DFT results

| compound | system | theory | remark | Zn 2p3/2 relative binding energy (substrate line set to zero) [eV] |
|---|---|---|---|---|
| hydroxylated wurtzite ZnO(0001) with a bridging OH density of 5.6 × 10¹⁴ cm⁻² | surface Zn atom (bonded to 3 O, and to O of the adsorbate; 1.2 Å below the adsorbate-free surface's top heavy atom; one of 2 alike) beside intact adsorbed HCOOH, θ = 0.92 nm⁻² | HSE06 ΔSCF on r2SCAN+rVV10 geometries | the slab has an unscreened polarization field; the slab's own field lowers the top's lines by roughly 0.2 eV against the substrate's; at best metastable, as a reacted form is lower; a bond of the surface opens | 0.27 |
| bare zinc-blende ZnS(110) | surface Zn atom (bonded to 3 S, and to Cl of the adsorbate; 2.2 Å below the adsorbate-free surface's top heavy atom) beside reacted SiCl4 (split into Cl3Si (on S and Zn) and Cl (on Zn)), θ = 0.82 nm⁻² | PBEsol ΔSCF on r2SCAN+rVV10 geometries | its lab check passed, but had no case like this; other products may be lower | 0.25 |